Calculated properties

[r2SCAN molecular dynamics] fluorinated monoclinic HfO2(-111) with 18.3 × 10¹⁴ F atoms/cm², one impact of a neutral 50 eV Ar atom, incident along the normal, aimed at a point 0.1 Å from the highest Hf atom, on a line that passes 0.54 Å from F 1.8 Å above the top and 0.10 Å from Hf at the top, slab at 0 K (remark: the total energy wasn't well conserved; one trajectory, not a mean): maximum recoil energy of any O target atom = 2.12 eV, maximum recoil energy of any Hf target atom = 4.33 eV, maximum recoil energy of any F target atom = 26.96 eV